First-principles data

We ran DD-PBE0 on HSE06 geometries on substitutional Co in diamond cubic elemental silicon [Fd-3m] (charge 0, spin 1/2, about C3v symmetry, nucleus: Si with 4 Si at 2.34 to 2.36 Å, 3.91 Å from the atom with the most spin, mean of 3 alike) (remark: not fully relaxed; may be spin-contaminated; the isotropic part lacks core polarization) and found that its isotropic ²⁹Si hyperfine coupling a is -21.2 MHz and its axial ²⁹Si hyperfine coupling b (A∥ = a + 2b) is -3.67 MHz.
When an ordered monolayer of the phosphonic acid C4H11O3P (R-PO(OH)2 → RPO3* + H2, R = butyl) on (111) face of bare copper (3.64 molecules/nm², 1 per cell) is calculated with BEEF-vdW on rev-vdW-DF2 geometries (remark: not checked against measurements), the reaction energy per molecule (from the uncoated surface and the gas, negative if favourable) is -0.04 eV and the work function of the uncoated surface is 4.99 eV.